HSE06 predicts that CaAg₂Se₂ [I4/mmm] (keeping the SrAg₂Se₂ lattice) has a threshold energy for strong absorption (10 per micrometer) of 2.279 eV, a 589 nm reflectivity of 27.55 %, an index of refraction at 589 nm of 3.165, a 589 nm extinction coefficient of 0.359, an index of refraction at 193 nm of 1.880 and a 193 nm extinction coefficient of 1.504.